Calculated properties

RbLiMnTe2 (I-4m2) by r²SCAN+rVV10 → maximum local magnetic moment 4.31 μ_B, μ_0M 0.00 T, FM stabilisation energy against the most favourable competing order -85 meV per magnetic atom
rhombohedral Nb₃TiO₆ (R3̄, #148) by DFT (r2SCAN) → incompressibility 164 GPa